Ga3Al4P7 (Imm2, no. 44) by HSE06 -> calculated largest gap near E_F 2.202 eV, calculated energy gap between occupied and unoccupied states 2.202 eV
Al2BAs3 (Imm2, no. 44), (100) facet, thickness t = 11.2 Å by LDA -> calculated electronic band gap 0.81 eV
In4Se3S, As substituting for Se (site 3 of 3) in a sheet, 1 in 12 by r²SCAN -> cell spin magnetic moment 1 Bohr magnetons, maximum site-projected spin moment 0.338 Bohr magnetons
Sc7In (Fm-3m, no. 225), Lu_Sc (next to 2 In and 10 Sc), 1 in every 28 substituted by HSE06 -> substitution energy 0.07 eV
WPd2Ag (P4/mmm, no. 123) by HISS -> c33 224.1 GPa, c44 84.21 GPa, Voigt-Reuss-Hill Poisson ratio ν_VRH 0.324
LaH2I (P-3m1, no. 164) by LDA (VWN) -> calculated electronic band gap 1.90 eV
Ba2S (P4/nmm), P substituting for S, 1 in 8 by WC -> N(E) within ~0.4 eV of E_F 0.613 states/eV per atom
B8 AlP, B_Al, 1 in every 18 substituted by r²SCAN -> N(E) within ~0.4 eV of E_F 0.150 states/eV per atom
CaMnFeSi2 (I-4m2), Ge substituting for Si, 10% Ge by r²SCAN -> N(E) within ~0.4 eV of E_F 0.477 states/eV per atom, spin polarization near E_F -13.42 %, cell spin magnetic moment 19.87 Bohr magnetons, maximum site-projected spin moment 2.795 Bohr magnetons
CaMg2PBi (P3m1, no. 156), (11-20) facet, thickness t = 4.5 Å by HSE06 -> calculated electronic band gap 1.80 eV
Hf2ZrS4Se2 (P3m1, no. 156), Br_Se (next to 3 Hf), 1 in every 8 substituted by BEEF-vdW (remark: doubtful: it includes the strain energy of another functional's geometry) -> substitution energy -0.01 eV
HBiSe2O6, neutral V_Se (site 1 of 2) in a sheet, cell size N_atoms = 30 by optB86b-vdW -> cell spin magnetic moment 2 Bohr magnetons, maximum site-projected spin moment 0.799 Bohr magnetons
Ca8BiAs3O2 (Amm2, no. 38) by PBEsol -> calculated electronic band gap 1.07 eV
Li3BiO4 (P2/c, no. 13), neutral V_Li (site 2 of 3), relative to the pure elements, supercell of 32 atoms by LDA (remark: doubtful: it includes the strain energy of another functional's geometry) -> defect formation enthalpy ΔH_f 5.21 eV
Mg2Pd5P2 (P4/mmm) by r2SCAN+SOC -> N(E) within ~0.4 eV of E_F 0.228 states/eV per atom
Pb3SnS2Se2 (P4/mmm, no. 123), (110) facet, thickness t = 14.9 Å by rSCAN -> electron affinity (EA) 3.66 eV
Pt6Ir4AlCo (Amm2, no. 38) by HSE06 (remark: not the ground state) -> calculated electronic band gap 0.00 eV
InS (Pnnm, no. 58), Fe_S, 1 in every 16 substituted by AM05 (remark: doubtful: it includes the strain energy of another functional's geometry) -> substitution energy 4.38 eV
Mg3V2O8 (Cmce), Co substituting for V, 1 in 4 by r²SCAN -> substitution energy 8.06 eV
Ga3NPAs (Imm2, no. 44), (100) facet, thickness t = 5.5 Å by HSE06 -> surface energy σ 0.81 J m⁻²
Zr3Co2Cu3 (P31m, no. 157), neutral V_Zr, cell size N_atoms = 24 by r²SCAN -> N(E) within ~0.4 eV of E_F 0.732 states/eV per atom
SrIrCoO6 (P312, no. 149), (11-20) facet, thickness t = 7.6 Å by LDA (remark: doubtful) -> magnetic moment per atom 0.11 Bohr magnetons per atom
K2TlCl3 (Immm, no. 71), (001) facet, thickness t = 6.7 Å by r2SCAN+D3(BJ)-ATM -> ionisation energy 5.03 eV
Cd3Zn2S5 (Imm2), (100) surface, 7.9 Å film by HSE12s -> calculated smallest direct gap 3.006 eV